Computed values

At the r2SCAN+rVV10 level, a surface Co atom (bonded to H and 9 Co, and to C of the adsorbate; 0.1 Å above the adsorbate-free surface's top heavy atom) beside reacted RuCp2 (split into C10H9Ru (on Co) and H (on Co)) on clean Co(0001) (at a coverage of 1.19/nm²) (remark: other products may be lower) shows a bond length Co-H of 1.78 Å, a shortest bond length Co-Co of 2.45 Å, a longest bond length Co-Co of 2.50 Å and a bond length Co-C (to the adsorbate) of 2.22 Å.

At the rev-vdW-DF2 level, Ti(N(CH3)2)2N adsorbed on N/Ti-terminated TiN(100) (remark: this method missed its lab check) shows a formation energy (against Ti(s), CH4(g), NH3(g) and H2(g)) of 0.71 eV.

At the LAK + Landauer transport level, Ni on the Sc site at the Σ5 (210)[001] symmetric tilt grain boundary of L1_2 Al3Sc (solute coverage of 2.68 nm⁻²) (remark: the same calculation in r2SCAN missed its lab check on pure metals' clean boundaries; may not be converged) shows a specific resistance added to the clean boundary's of 0.92 fΩ m², a specific resistance of 2.48 fΩ m², a mean electron reflection probability of 58.8 % and a Landauer conductance per area of 0.2369 ×10¹⁵ S/m².

According to r2SCAN+rVV10, Pca2₁ ZrO2 with In on 3.12% and Nb on 3.12% of the cation sites (zero external stress, random alloy modelled by one Zr30InNbO64 SQS) has a mean static permittivity (at fixed strain) of 25.4, a static permittivity along the long axis a (at fixed strain) of 21.7, a static permittivity along b (at fixed strain) of 27.3 and a static permittivity along the polar axis c (at fixed strain) of 27.1.

At the PBEsol at r2SCAN's lattice level, interstitial N in alpha-Al2O3 [R-3c] (charge 0, C1 symmetry, local vibrational mode: the only one found about its light atoms, mainly a stretch of O-N) (remark: its lab check passed, but had no case like this) shows a harmonic wavenumber of 1284 cm-1.

According to HSE06 (relaxed in HSE06), an O vacancy holding one H in amorphous InGaZnO4 of low density (5.24 g/cm³) (mean over sites) (remark: a learned potential made the glass; not checked against measurements) has a reaction energy per H of filling the vacancy from H2 gas (negative if favourable) (charge 0 when empty and +1 when filled, Fermi level at the conduction band minimum) of -0.11 eV and a reaction energy per H of filling the vacancy from H2 gas (negative if favourable) (charge +2 when empty and +1 when filled, Fermi level at the conduction band minimum) of -0.76 eV.

At the DFT (r2SCAN) level, an In atom (bonded to 5 O at 2.03 to 2.44 Å) in amorphous oxide with a metal composition of In:Ga:Zn = 3:2:1 (defect-free, melt-quenched sample 2) (remark: such values missed their lab check, which had only other elements; a learned potential made the glass) shows a quadrupole coupling C_Q of ¹¹⁵In of -270 MHz and a field-gradient asymmetry η of 0.19.

At the HSE06 on r2SCAN geometries level, the O recoil in disilicon dinitride oxide (sinoite lattice with c < b < a, 2-fold Si-coordinated site, cell size 200 atoms, temperature 0 K, [0.34 -0.12 -1] knock-on, 70° off the vector to a bonded neighbour, N atom 3.4 Å ahead with a lateral offset of 0.9 Å, one simulation with 10.9 eV transferred to the struck atom) (remark: not checked against measurements) shows a potential energy over the perfect crystal's (at the trajectory's highest frame) of 9.91 eV.

At the r2SCAN+rVV10 level, one hafnium atom on an unsupported, defect-free monolayer of 1H-MoTe2 (as adsorbed) (remark: this method missed its lab check) shows a distance from the sheet's mid-plane of 3.56 Å.

At the DFT (PBEsol) level, rutile TiO2 ((110) film strained 50% of the way to the lattice of RuO2, space group Cmm2) (remark: not checked against measurements) shows a lowest zone-center optical phonon (24-atom cell, no LO-TO splitting) of 37 cm-1 and a highest zone-center optical phonon (24-atom cell, no LO-TO splitting) of 808 cm-1.

At the HISS level, self-trapped holes (a peroxide at charge +2) in amorphous In-Ga-Zn oxide (In:Ga:Zn = 1:3:2) (on atoms within a few Å of an O site at the top of the valence band, originally bonded to Zn at 1.93 Å, Zn at 2.07 Å, In at 2.09 Å, Zn at 2.14 Å) (remark: a learned potential made the glass; not checked against measurements, and a related check on crystals missed; a single hole may be bound too weakly; one site in one model) shows a transition level below conduction band (+2/+1) of 2.25 eV, a transition level below conduction band (+1/0) of 3.18 eV, a transition level above valence band (+2/+1) of 1.62 eV and a transition level above valence band (+1/0) of 0.69 eV.

According to rev-vdW-DF2 on r2SCAN+rVV10 geometries, the reaction Si-F + HCl → Si-Cl + HF of one molecule with one Si-F bond in F-doped silicon oxide (SiOF) with 7 at.% F (amorphous Si36F8O68 model) (for one 1.58 Å bond picked to give a low-energy transition state, where F bonded to 1 Si is displaced from a four-coordinate Si (F at 1.58 Å, O at 1.61, 1.61 and 1.61 Å)) (remark: the same calculation in r2SCAN+rVV10 missed its lab check on reaction energies; the glass is a bond-switching model) has a reaction energy (from the free gas and the empty glass, with the by-product removed to the gas, negative if favourable) of 0.41 eV.

According to HSE06 on r2SCAN+rVV10 geometries, an unsupported (011) nanosheet comprising 8 cationic layers of orthorhombic Pca21-Hf0.5Zr0.5O2 (polar axis c, Hf and Zr in alternate planes, with 1 × (O replaced by NH) on each face per 37 Å² cell, faces named by its polarization as cut) (remark: not checked against measurements; the film left that phase as it relaxed, and what it became depends on the search) has an excess energy per surface area (mean of both faces, relative to the crystal and free NH3 and H2O at 0 K) of 1.731 J/m² and an energy relative to the bulk monoclinic (P21/c) phase and free NH3 and H2O at 0 K of 572.7 meV per cation.

According to LC-ωPBE-D3(BJ)/SMD//B3LYP-D4, the aqueous cleavage of the Si-H bond of Si(SiH3)(OH)2-H (a cluster model of silicon) by F⁻ (3 further explicit waters, etchant at 1 mol/L, associative path) (remark: this method missed its lab check) has a Gibbs energy of the product complex relative to the separated reactants (25 °C) of -54.5 kJ/mol.

According to binary-encounter-Bethe (BEB) theory on Hartree-Fock orbitals with an ωB97M-V threshold, gaseous Ni(EtCp)F (name: (ethylcyclopentadienyl)fluoronickel) (remark: not checked against measurements; its ionization threshold is unsure; Hartree-Fock's electronic state may differ from DFT's) has a total electron-impact ionization cross section at 70 eV of 17.7 Å², a total electron-impact ionization cross section at 100 eV of 17.8 Å², a total electron-impact ionization cross section at 200 eV of 15.0 Å², a total electron-impact ionization cross section at 500 eV of 9.36 Å² and a total electron-impact ionization cross section at 1000 eV of 5.84 Å².

According to r2SCAN+rVV10, a Nb atom (in Cl3Nb; bonded to 3 Cl, and to 2 Ru and 2 Al of the surface) of reacted NbCl5 (split into Cl3Nb (on Al and Ru) and 2 × Cl (on Al and Ru)) on clean RuAl(110) surface (at a coverage of 1.00/nm²) (remark: other products may be lower) has a shortest bond length Nb-Cl of 2.31 Å, a longest bond length Nb-Cl of 2.41 Å, a shortest bond length Nb-Ru (to the surface) of 2.33 Å, a longest bond length Nb-Ru (to the surface) of 2.78 Å, a shortest bond length Nb-Al (to the surface) of 2.97 Å and a longest bond length Nb-Al (to the surface) of 3.24 Å.

According to a collision-limit estimate on CCSD(T)//PBE0-D3(BJ), the gas-phase reaction MoO2Cl2(NHMe2) → MoO2Cl2 + HNMe2 (remark: not checked against measurements) has a log10 of an upper bound on the high-pressure rate constant in s⁻¹ (200 °C) of 8.0, a log10 of an upper bound on the high-pressure rate constant in s⁻¹ (300 °C) of 9.8 and a log10 of an upper bound on the high-pressure rate constant in s⁻¹ (400 °C) of 11.2.

According to r2SCAN + dilute-defect thermodynamics, orthorhombic dinickel silicide [Pnma, No. 62] (Si-rich by 0.2 at.%) (remark: this method missed its lab check on diffusion in compounds) has an effective activation energy at 300 °C of diffusion by the Ni vacancy, formation plus migration (along c) of 1.15 eV, an effective activation energy at 300 °C of diffusion by the Si antisite-vacancy pair, formation plus migration (along c) of 1.12 eV, an effective activation energy at 300 °C of diffusion by the Ni interstitial, formation plus migration (along c) of 4.49 eV and an effective activation energy at 300 °C of diffusion by the Si interstitial, formation plus migration (along c) of 3.55 eV.

At the DFT (r2SCAN) level, Gd/Ta co-doped tetragonal Hf0.5Zr0.5O2 (P42/nmc) with 3.12% Gd and 3.12% Ta on the cation sites (zero external stress, random alloy modelled by one Hf15Zr15GdTaO64 SQS) (remark: not checked against measurements; 4f levels left out) shows a calculated band gap (counting any defect levels) of 4.46 eV.

According to PBEsol on r2SCAN+rVV10 geometries, a free-standing (101) slab of nonpolar orthorhombic (Pbcn) HfO2 with 8 cation layers (Miller indices referred to a 4.9 × 5.7 × 5.2 Å cell, 3 H2O adsorbed per 41 Å² surface cell on each side) (remark: the same calculation in r2SCAN+rVV10 missed its lab check) has a surface energy (mean of both faces, relative to the crystal and free H2O at 0 K) of -0.17 J/m² and an energy change from the bare film (per H2O taken up, negative if favorable) of -1.475 eV.

At the transition-state theory on RPBE//r2SCAN+rVV10 level, the reaction SiH2* → SiH* + H* (decomposition of an adsorbed fragment; the group's H moves to a surface Si atom that is bonded to its site) bridging neighbouring atoms of two dimers in one row (Si and Si) on otherwise pristine Si(001)-2×1 surface except for one C atom located just underneath the site (2.36 nm² slab cell) (remark: r2SCAN+rVV10 missed its lab check on barriers; a state with two lone dangling bonds may have a lower, spin-polarized form) shows a log10 of the rate constant of crossing the barrier in s⁻¹ (400 °C) of 10.1, a log10 of the rate constant of crossing the barrier in s⁻¹ (600 °C) of 10.7, a log10 of the rate constant of crossing the barrier in s⁻¹ (800 °C) of 11.1 and a log10 of the rate constant of crossing the barrier in s⁻¹ (1000 °C) of 11.4.

According to PBE0-D3(BJ), gaseous SnPh4 has a Sn-C distance (centre to ligand) of 2.135 Å, an intrinsic atomic orbital charge on the central Sn of 1.09 e and a Bader charge on the central Sn of 1.65 e.

At the transition-state theory on HSE06-D3(BJ)//r2SCAN+rVV10 level, the reaction N-H* + SiMe3(NMe2) → N-SiMe3* + HNMe2 (SiMe3(NMe2) = (dimethylamino)trimethylsilane) on (101) surface of α-cristobalite SiO2 at a coverage of 4.9 NH2 nm⁻² (1.63 nm² periodic slab, gas held at 10 Pa) (remark: r2SCAN+rVV10 missed its lab check on sticking probabilities; the slab has a lower form; the surface is metastable, as it has a lower form) shows a log10 of the net rate per site in s⁻¹, ignoring competing reactions (150 °C) of -10.9, a log10 of the net rate per site in s⁻¹, ignoring competing reactions (250 °C) of -9.3, a log10 of the net rate per site in s⁻¹, ignoring competing reactions (350 °C) of -8.2 and a log10 of the net rate per site in s⁻¹, ignoring competing reactions (450 °C) of -7.4.

According to DFT (r2SCAN), an O vacancy in a stack of monoclinic HfO2(001) sandwiched between TiN(111) electrodes (mixed Hf/Ti site (1 Hf, 3 Ti), 0.9 Å from the electrode's outermost plane at interface 2, 6.3×10¹³ cm⁻²) (remark: one site in one model; only its sign was checked against measurements) has a shift of the electron barrier (positive if the effective work function rises) of 0.01 eV.